Simulation summary

Within GGA-PBEsol, AuCoO2 (P63/mmc, #194) (uniaxial strain ε = -2.25% along [0001]) is found to have an energy relative to the unstrained cell of 5.465 meV/atom and a uniaxial stress, positive in tension of -7.351 GPa. FeAg3 (Pm-3m) was studied in DFT-LDA (remark: not the ground state), where its density of states within about 0.2 eV of the Fermi level equals 1.766 states/eV per atom, its mean Fermi velocity equals 1.619 10⁵ m/s, its spin polarisation near the Fermi level equals -84.40 % and its largest spin moment on one atom equals 2.720 μB. Within HSE12s, La3Y2LuO9 (P3m1) (-0.75% biaxial strain in the (10-10) plane) is found to have a calculated band gap of 5.16 eV. Within PET-OMat-S (machine-learned potential), BaSrZn2Sn2 (P-3m1) is found to have a formation energy of -0.52 eV/atom. Within GGA-PBEsol, Sr2SnSb2 (Cmc21, #36) is found to have a formation energy of -0.75 eV/atom. TiAu2Ag6 (C2/m, #12) was studied in HSE, where its calculated band gap equals 0.00 eV. RbSiO (I4/mmm, #139) was studied in r²SCAN, where its density equals 2.741 g/cm³, its mean distance to the nearest neighbour equals 2.044 Å, its lattice constant a equals 4.153 Å, its lattice constant c equals 18.20 Å and its mean distance from the Si site to its 2 nearest neighbours equals 2.153 Å. Within TM, HfTiSnS6 (R-3, #148) (R-3 site ordering, fraction of unlike pairs = 100%) (remark: doubtful: it includes the strain energy of another functional's geometry) is found to have a formation energy of -1.16 eV/atom.